Simulation summary

At the r²SCAN level, MnSc2Si2 (space group C2/m, #12) shows an electrons per atom (filled shells, Sc 3d) of 1.9, a band centre from the Fermi level (filled shells, Sc 3d) of -1.99 eV, an electrons per atom (filled shells, Mn 3d) of 5.8, a band centre from the Fermi level (filled shells, Mn 3d) of -2.77 eV, an electrons per atom (filled shells, Si 3p) of 3.3 and a band centre from the Fermi level (filled shells, Si 3p) of -3.20 eV.

At the r²SCAN+rVV10 level, C2H12B2N2 (space group P21/c, #14) shows an electrons per atom (filled shells, C 2p) of 3.1, a band centre from the valence band top (filled shells, C 2p) of -3.30 eV, an electrons per atom (filled shells, H 1s) of 0.8, a band centre from the valence band top (filled shells, H 1s) of -3.73 eV, an electrons per atom (filled shells, B 2p) of 2.3 and a band centre from the valence band top (filled shells, B 2p) of -1.72 eV.

According to r²SCAN, SnBaO2 (space group P21/c, #14) has an electrons per atom (filled shells, Ba 5p) of 5.9, a band centre from the valence band top (filled shells, Ba 5p) of -12.50 eV, an electrons per atom (filled shells, Sn 5s) of 1.4, a band centre from the valence band top (filled shells, Sn 5s) of -4.90 eV, an electrons per atom (filled shells, Sn 5p) of 1.4 and a band centre from the valence band top (filled shells, Sn 5p) of -2.99 eV.

At the r²SCAN+U level, U3SrBa4O12 (space group C2, #5) shows an electrons per atom (filled shells, O 2p) of 4.9 and a band centre from the valence band top (filled shells, O 2p) of -4.37 eV.

At the r²SCAN level, Cu5Zn6 (space group Immm) shows an electrons per atom (filled shells, Cu 3d) of 9.8, a band centre from the Fermi level (filled shells, Cu 3d) of -3.41 eV, an electrons per atom (filled shells, Zn 3d) of 10 and a band centre from the Fermi level (filled shells, Zn 3d) of -7.64 eV.

According to r²SCAN, GaFeTi2 (space group P4/mmm, #123) has an electrons per atom (filled shells, Ti 3d) of 2.9, a band centre from the Fermi level (filled shells, Ti 3d) of -2.06 eV, an electrons per atom (filled shells, Fe 3d) of 6.8, a band centre from the Fermi level (filled shells, Fe 3d) of -2.30 eV, an electrons per atom (filled shells, Ga 4s) of 1.2 and a band centre from the Fermi level (filled shells, Ga 4s) of -7.12 eV.

At the r²SCAN level, Rh3Y2Sb (space group P63/mmc, #194) shows an electrons per atom (filled shells, Y 4d) of 2.1, a band centre from the Fermi level (filled shells, Y 4d) of -2.36 eV, an electrons per atom (filled shells, Rh 4d) of 8.4, a band centre from the Fermi level (filled shells, Rh 4d) of -2.42 eV, an electrons per atom (filled shells, Sb 5s) of 1.4 and a band centre from the Fermi level (filled shells, Sb 5s) of -10.59 eV.

According to r²SCAN+rVV10, MoO2(OH)2·H2O (space group Pc) has an electrons per atom (filled shells, Mo 4d) of 3.4, a band centre from the valence band top (filled shells, Mo 4d) of -4.01 eV, an electrons per atom (filled shells, O 2p) of 4.8, a band centre from the valence band top (filled shells, O 2p) of -2.54 eV, an electrons per atom (filled shells, H 1s) of 0.3 and a band centre from the valence band top (filled shells, H 1s) of -5.96 eV.

According to r²SCAN+U, ZnTiWP3O12 (space group R3c, #161) has an electrons per atom (filled shells, Zn 3d) of 10, a band centre from the valence band top (filled shells, Zn 3d) of -7.25 eV, an electrons per atom (filled shells, Ti 3d) of 1.9, a band centre from the valence band top (filled shells, Ti 3d) of -6.36 eV, an electrons per atom (filled shells, W 5d) of 3.9 and a band centre from the valence band top (filled shells, W 5d) of -3.19 eV.

According to r²SCAN+rVV10, OsOCl4 (space group P21/c) has an electrons per atom (filled shells, Os 5d) of 5.5, a band centre from the valence band top (filled shells, Os 5d) of -4.96 eV, an electrons per atom (filled shells, O 2p) of 4.3, a band centre from the valence band top (filled shells, O 2p) of -5.66 eV, an electrons per atom (filled shells, Cl 3p) of 5.2 and a band centre from the valence band top (filled shells, Cl 3p) of -2.67 eV.

At the r²SCAN level, InAsF6 (space group R-3, #148) shows an electrons per atom (filled shells, In 5s) of 1.9, a band centre from the valence band top (filled shells, In 5s) of -0.40 eV, an electrons per atom (filled shells, In 5p) of 0.3, a band centre from the valence band top (filled shells, In 5p) of -4.59 eV, an electrons per atom (filled shells, As 4s) of 0.6 and a band centre from the valence band top (filled shells, As 4s) of -10.77 eV.

According to r²SCAN+rVV10, TlLiCs2Br6 (space group Fm-3m, #225) has an electrons per atom (filled shells, Cs 5p) of 6.0, a band centre from the valence band top (filled shells, Cs 5p) of -6.44 eV, an electrons per atom (filled shells, Tl 6s) of 1.1, a band centre from the valence band top (filled shells, Tl 6s) of -5.77 eV, an electrons per atom (filled shells, Tl 6p) of 1.4 and an electrons per atom (filled shells, Br 4p) of 5.5.

According to r²SCAN, La2RuIr3Si4 (space group P-4m2) has an electrons per atom (filled shells, La 5d) of 2.2, a band centre from the Fermi level (filled shells, La 5d) of -3.08 eV, an electrons per atom (filled shells, La 4f) of 0.2, a band centre from the Fermi level (filled shells, La 4f) of -2.33 eV, an electrons per atom (filled shells, Ru 4d) of 7.5 and a band centre from the Fermi level (filled shells, Ru 4d) of -2.67 eV.

At the r²SCAN level, Co2VNbGe2 (space group Pm, #6) shows an electrons per atom (filled shells, Ge 4s) of 1.4, a band centre from the valence band top (filled shells, Ge 4s) of -8.92 eV, an electrons per atom (filled shells, Ge 4p) of 3.1 and a band centre from the valence band top (filled shells, Ge 4p) of -2.95 eV.

According to r²SCAN+rVV10, ordered Rb2Te0.5Se0.5 (space group P4/mmm, #123) has an electrons per atom (filled shells, Se 4p) of 5.4 and a band centre from the valence band top (filled shells, Se 4p) of -0.28 eV.

According to r²SCAN, AlZn2Zr2 (space group P4/mbm, #127) has an electrons per atom (filled shells, Zr 4d) of 3.3, a band centre from the Fermi level (filled shells, Zr 4d) of -1.82 eV, an electrons per atom (filled shells, Zn 3d) of 9.9, a band centre from the Fermi level (filled shells, Zn 3d) of -7.54 eV, an electrons per atom (filled shells, Al 3p) of 2.9 and a band centre from the Fermi level (filled shells, Al 3p) of -2.76 eV.